trigonal WMoSe2Te2 (P3m1, trigonal), neutral Te antisite on the Se site (TeSe) (site 1 of 4), 48-atom cell, from the pure elements
functional: MACE-MPA-0 (machine-learned potential)
remark: doubtful: it includes the strain energy of another functional's geometry
formation enthalpy: 0.67 eV

hexagonal CrMo3C2N2 (11-20) (P-6m2, hexagonal), 5.6 Å film
functional: PBE
remark: doubtful
calculated energy band gap: 0.00 eV

Sc7InN8 (C2/m), neutral Sc vacancy (site 4 of 4), 32-atom cell
functional: r2SCAN
remark: doubtful: the moment doesn't fit the electron count, so bands are partly filled on this k-mesh
total magnetic moment per cell: 1.25 μ_B
maximum local spin moment: 0.202 μ_B

orthorhombic W2MoSi6 (001) (Fmmm, orthorhombic), 13.6 Å film
functional: PBEsol
density of states within about 0.2 eV of the Fermi energy: 0.414 states/eV per atom

AlB5N6 (P31m)
functional: PBEsol
calculated density: 3.486 g/cm³
⟨d_NN⟩: 1.588 Å
unit cell dimension a: 4.592 Å
lattice parameter c: 4.305 Å
average distance between Al and its 4 nearest neighbours: 1.834 Å
average distance between B and its 4 nearest neighbours: 1.585 Å

tetragonal TaNbC2 (110) (P4/mmm, tetragonal), 8.9 Å film
functional: r2SCAN
remark: doubtful: it includes the strain energy of another functional's geometry
E_surf: 1.55 J/m²

BaCaTi2O6 (P4/mmm)
functional: PBE
unit cell dimension a: 5.609 Å
lattice parameter c: 3.950 Å
calculated density: 4.932 g/cm³
⟨d_NN⟩: 2.140 Å
average distance between Ca and its 12 nearest neighbours: 2.777 Å

monoclinic Bi2Sb4Se3Te6 (C2/m, monoclinic), sheet, 1 layer
functional: PBE+D3(BJ)
E_f: -0.15 eV per atom